Calculated properties

We ran HISS on a Si vacancy near the interface of SiO2 on Si(111) (3.8 Å into the Si from interface 2, at a site bonded to 4 Si) (remark: one site in one model; the defect moves or rebonds away from this site; a nearby site is lower; a lower state of another sort isn't counted; includes a wider rearrangement of the stack; the same calculation in HSE06 missed its lab check) and found that its thermodynamic transition level ε(+2/0) relative to the Si valence band maximum is 0.49 eV.
When V_Si near the Al2O3/Si(001) interface (3.0 Å into the Si from interface 2, the lower (001) face of Si against Al2O3, at a site bonded to 4 Si) is calculated with HISS (remark: one site in one model; a broken-symmetry spin state; the same calculation in HSE06 missed its lab check), the thermodynamic transition level ε(0/-1) relative to the Si valence band maximum is 0.99 eV.
We ran TASK on interstitial O near the interfaces of the Hf0.5Zr0.5O2/SiO2 stack on Si(001) (0.7 Å into the amorphous SiO2 from interface 2, the first interface of SiO2 with Hf0.5Zr0.5O2, bonded to 1 Hf + 2 Zr at charge 0, bonded to 1 Hf + 2 Si at charge -2) (remark: one site in one model; a metastable level in HSE06; the defect moves or rebonds away from this site; its depth differs with its charge; the same calculation in HSE06 missed its lab check) and found that its thermodynamic transition level ε(0/-1) relative to the Si valence band maximum is 0.00 eV.